{"formula": "Mg6Rh2Pt", "sg": "P-3m1", "case": "+2% biaxial strain in the (0001) plane", "xc": "DFT (LDA)", "N(E) within ~0.2 eV of EF [states/eV per atom]": 0.314}